Computed values

BaTm2O4 (Cmcm), potassium-on-barium substitution by the study of a defect (r2SCAN, against HSE06's band edges, with one trapped carrier's self-interaction removed) → ΔE_f of the defect at midgap under optimal growth conditions for its formation -0.15 eV, defect formation energy at mid-gap on the lowest-energy site under the most favorable growth conditions -0.15 eV
Ge2As2Se5 (P-3m1), cadmium-on-arsenic substitution by the study of a defect (r2SCAN+rVV10, against HSE06's band edges) → ΔE_f of the defect at midgap under optimal growth conditions for its formation -0.49 eV, defect formation energy at mid-gap on the lowest-energy site under the most favorable growth conditions -0.49 eV
TbCuW2O8 (P-1), hydrogen interstitial defect by the study of a defect (r2SCAN, against HSE06's band edges, with one trapped carrier's self-interaction removed) → ΔE_f of the defect at midgap under optimal growth conditions for its formation 0.93 eV
Be2Sn2AsP3 (C2), Si on P's site by the study of a defect (r2SCAN, against HSE06's band edges) → ΔE_f of the defect at midgap under optimal growth conditions for its formation 1.78 eV, defect formation energy at mid-gap on the lowest-energy site under the most favorable growth conditions 1.78 eV
Y2MoO6 (C2/c), interstitial Ag by the study of a defect (r2SCAN, against HSE06's band edges) → ΔE_f of the defect at midgap under optimal growth conditions for its formation 3.21 eV, interstitial E_f at E_F = E_g/2 (elemental chemical potential) 3.21 eV
SbAs3Te6 (P2_1/m), oxygen interstitial defect by the study of a defect (r2SCAN+rVV10, against HSE06's band edges) → ΔE_f of the defect at midgap under optimal growth conditions for its formation 1.11 eV, interstitial E_f at E_F = E_g/2 (elemental chemical potential) -1.10 eV
WO2F2 (Pmc21), Ru on W's site by the study of a defect (r2SCAN+rVV10, against HSE06's band edges) → ΔE_f of the defect at midgap under optimal growth conditions for its formation 2.59 eV
MgZn7O8 (P3m1), Tl on Mg's site by the study of a defect (r2SCAN, against HSE06's band edges, with one trapped carrier's self-interaction removed) → ΔE_f of the defect at midgap under optimal growth conditions for its formation 0.28 eV
Ca2Ga2O5 (Ima2), silver-on-calcium substitution by the study of a defect (r2SCAN, against HSE06's band edges) → ΔE_f of the defect at midgap under optimal growth conditions for its formation 1.14 eV, defect formation energy at mid-gap on the lowest-energy site under the most favorable growth conditions 1.14 eV
ordered ZnTe0.5S0.5 (I-42d), aluminum-on-zinc substitution by the study of a defect (r2SCAN, against HSE06's band edges) → ΔE_f of the defect at midgap under optimal growth conditions for its formation 0.25 eV
ordered CuAlSe1.5S0.5 (C2), nitrogen interstitial defect by the study of a defect (r2SCAN, against HSE06's band edges) → ΔE_f of the defect at midgap under optimal growth conditions for its formation 2.89 eV, interstitial E_f at E_F = E_g/2 (elemental chemical potential) 1.86 eV
CuAu-I ordered InGaAs2 (P-4m2), Ag on Ga's site by the study of a defect (r2SCAN+rVV10, against HSE06's band edges) → ΔE_f of the defect at midgap under optimal growth conditions for its formation 1.29 eV
ordered Mg0.25Cd0.75O (P-43m), sulfur interstitial defect by the study of a defect (r2SCAN, against HSE06's band edges) → ΔE_f of the defect at midgap under optimal growth conditions for its formation 1.32 eV, interstitial E_f at E_F = E_g/2 (elemental chemical potential) 0.29 eV
In4Sn3O12 (P-1), aluminum-on-tin substitution by the study of a defect (r2SCAN, against HSE06's band edges) → ΔE_f of the defect at midgap under optimal growth conditions for its formation 1.83 eV
calcium ferrite-type CaAl2O4 (Pnma), Al vacancy by the study of a defect (r2SCAN, against HSE06's band edges, with one trapped carrier's self-interaction removed) → ΔE_f of the defect at midgap under optimal growth conditions for its formation 0.62 eV
Mg2GaSbN4 (Pmn21), interstitial Li by the study of a defect (r2SCAN, against HSE06's band edges) → ΔE_f of the defect at midgap under optimal growth conditions for its formation 0.48 eV, interstitial E_f at E_F = E_g/2 (elemental chemical potential) -0.52 eV
SrZn2O3 (Immm), interstitial Cu by the study of a defect (r2SCAN, against HSE06's band edges) → ΔE_f of the defect at midgap under optimal growth conditions for its formation 1.74 eV, interstitial E_f at E_F = E_g/2 (elemental chemical potential) 1.74 eV
B4 magnesium selenide, interstitial magnesium by the study of a defect (r2SCAN+rVV10, against HSE06's band edges, with one trapped carrier's self-interaction removed) → ΔE_f of the defect at midgap under optimal growth conditions for its formation 0.25 eV, interstitial E_f at E_F = E_g/2 (elemental chemical potential) 0.25 eV
AgCuHgGeTe4 (I-4), beryllium interstitial defect by the study of a defect (r2SCAN, against HSE06's band edges) → ΔE_f of the defect at midgap under optimal growth conditions for its formation 1.56 eV, interstitial E_f at E_F = E_g/2 (elemental chemical potential) 0.77 eV
ordered Cd0.75Zn0.25Te (I-42m), sodium interstitial defect by the study of a defect (r2SCAN, against HSE06's band edges) → ΔE_f of the defect at midgap under optimal growth conditions for its formation 0.27 eV, interstitial E_f at E_F = E_g/2 (elemental chemical potential) -0.89 eV
Ag2CdSiTeS3 (Cm), antimony-on-tellurium substitution by the study of a defect (r2SCAN, against HSE06's band edges) → ΔE_f of the defect at midgap under optimal growth conditions for its formation 0.92 eV
AsS2 (P2_1), molybdenum-on-arsenic substitution by the study of a defect (r2SCAN+rVV10, against HSE06's band edges) → ΔE_f of the defect at midgap under optimal growth conditions for its formation 2.69 eV
KSi2P3 (C2/c), Be on Si's site by the study of a defect (r2SCAN, against HSE06's band edges) → ΔE_f of the defect at midgap under optimal growth conditions for its formation 1.15 eV
Bi24V2O41 (P222), fluorine-on-oxygen substitution by the study of a defect (r2SCAN, against HSE06's band edges) → ΔE_f of the defect at midgap under optimal growth conditions for its formation 0.42 eV